DFT results

Q: What does r2SCAN+rVV10 give for CsCu2Br3 (Cmcm)?
A: The density is 4.95 g/cm³, the energy above competing phases is 1 meV/atom and the cohesive energy is 3.18 eV/atom.

Q: What does DFT (PBE) give for WCo3B2 (P6/mmm, hexagonal)?
A: The energy of formation is -0.18 eV per atom.

Task: estimate the hybrid DFT (HSE06) result for Sr2CaMgSn2 (P21/m).
Answer: calculated least direct gap 0.17 eV and density 4.06 g/cm³

Q: What does r2SCAN+rVV10 give for Rb2CuMnCl6 (I4/mmm)?
A: The density is 3.51 g/cm³, the cohesive energy is 3.44 eV/atom and the states at Fermi level is 0.093 per eV per atom.

Q: What does DFT (r2SCAN) give for Li9Sr2Ga8 (R-3m, rhombohedral)?
A: The net moment is 0.00 μB per atom.

Q: What does DFT (r2SCAN) give for HfNiAl (P-62m)?
A: The volume is 15.4 Å³ per atom.

Task: estimate the DFT (r2SCAN) result for K2CrCl4 (P21/c, monoclinic).
Answer: net moment 0.00 μB per atom

Q: What does hybrid DFT (HSE06) give for Pr10Si6O20(CN2)N4 (P1) (remark: 4f levels left out)?
A: The calculated band gap is 4.83 eV.

Task: estimate the hybrid DFT (HSE06) result for Cs2Ni3Sb4 (Cmcm, orthorhombic).
Answer: calculated band gap 0.00 eV

Task: estimate the DFT (r2SCAN) result for Rb2Sn(BO3)2 (R-3m).
Answer: bulk modulus 76 GPa

Q: What does r2SCAN+rVV10 give for NiI4 (C2/m)?
A: The density is 5.63 g/cm³ and the cohesive energy is 2.27 eV/atom.

Task: estimate the HSE06+D3 result for Cs2BeHBr3 (Pnma, orthorhombic).
Answer: net moment 0.00 μB per atom

Task: estimate the DFT (r2SCAN) result for Ni5Be3 (P4/mmm, tetragonal).
Answer: density 7.32 g/cm³, energy above competing phases 21 meV/atom, cohesive energy 4.66 eV/atom and states at Fermi level 0.52 per eV per atom

Q: What does hybrid DFT (HSE06) give for C-type Lu2Si2O7?
A: The net moment is 0.00 μB per atom.

Task: estimate the DFT (PBE) result for AgY2MnO6 (P21/c, monoclinic).
Answer: density 6.06 g/cm³, energy above competing phases 95 meV/atom and cohesive energy 5.63 eV/atom

Q: What does DFT (r2SCAN) give for LiMnF4 (C2/m, monoclinic)?
A: The density is 3.55 g/cm³, the energy above competing phases is 7 meV/atom and the cohesive energy is 4.36 eV/atom.

Task: estimate the hybrid DFT (HSE06) result for AlPO4 (P-42m, tetragonal).
Answer: calculated band gap 6.92 eV
Experiment gives AlPO4 (phase not stated) an optical gap of 8.1 eV.

Task: estimate the r2SCAN+rVV10 result for UAsTe (I4/mmm, tetragonal).
Answer: shear modulus 48 GPa and Young's modulus 119 GPa

Q: What does DFT (r2SCAN) give for Mo2IrB2 (Pnnm) (no spin)?
A: The energy of formation is -0.43 eV per atom.

Task: estimate the DFT (r2SCAN) result for Ba3Mn3O7 (C2/c).
Answer: energy of formation -2.48 eV per atom

Q: What does PBE linear response give for ZnMn2Se4 (Fd-3m, cubic) (transition: Curie)?
A: The Curie-Weiss temperature by linear response is 302 K and the magnon bandwidth by linear response is 51 meV.
As measured, ZnMn2Se4 (Fd-3m) has a Curie-Weiss temperature of -560 K (spinel).

Task: estimate the r2SCAN+U result for Li2CoCrO4 (R-3m, rhombohedral).
Answer: density 4.71 g/cm³ and energy above competing phases 6 meV/atom

Task: estimate the DFT (r2SCAN) result for ZnMnF5 (P-1, triclinic).
Answer: volume 12.3 Å³ per atom

Task: estimate the r2SCAN+rVV10 result for schafarzikite (FeSb2O4).
Answer: energy of formation -1.42 eV per atom